DFT results

| Formula | Space group | Case | Functional | Work function [eV] |
|---|---|---|---|---|
| A15 Mo3Ge | Pm-3n | (100) surface | DFT-PBEsol | 4.42 |